Simulation summary

Within r²SCAN, Sc at the symmetric [1-100] tilt grain boundary with (11-21) boundary plane in hcp Ru (one solute atom per 0.84 nm²) (remark: only its sign was checked against measurements; the host has moments that may be an artifact) is found to have a solute-induced change in the work of separation per solute atom in the Rice-Wang model, lowest-energy site on either fracture surface (negative = embrittling) of -1.58 eV and a change in work of separation per unit area (solute at its most stable site on either fracture surface) of -0.30 J/m².
W at the Σ3 (111)[1-10] symmetric tilt grain boundary in bcc Mo (one solute atom per 0.69 nm²) was studied in PBEsol (remark: only its sign in r2SCAN was checked against measurements), where its solute-induced change in the work of separation per solute atom in the Rice-Wang model, lowest-energy site on either fracture surface (negative = embrittling) equals 0.04 eV.
interstitial H at the coincidence interface of B20 CoSi(001) with Ti(0001) (one solute atom per 1.15 nm², matched at 6:15 surface cells, rotated by 0°, Ti strained by 3.4% and -0.5%) was studied in r²SCAN (remark: this method missed its lab check; an idealized interface, with no sites tried inside the Ti; the partner has distorted; the host has moments that may be an artifact; the interface was relaxed in a higher electronic state; the conductor would break within itself first), where its Δ(2γ_int) per solute atom in the Rice-Wang model, solute on the Ti fracture surface (negative = embrittling) equals -0.47 eV and its change in ideal work of separation per area, solute remaining on the Ti surface equals -0.07 J/m².
Within RPBE, W-segregated Ru(0001)/TiN(001) coincidence interface (one solute atom per 1.01 nm², matched at 16:11 surface cells, rotated by 4.3°, TiN strained by 3.1% and -0.2%) (remark: the same calculation in r2SCAN missed its lab check; an idealized interface, with no sites tried inside the TiN) is found to have a Rice-Wang change in work of separation per solute atom, solute on the TiN fracture surface (negative if embrittling) of 5.45 eV.